Calculated properties

| compound | symmetry | case | method | theoretical electronic band gap [eV] |
|---|---|---|---|---|
| Li2HfCl6 | R-3 | -1% uniaxial strain along [11-20] | r2SCAN+D3(BJ) | 4.54 |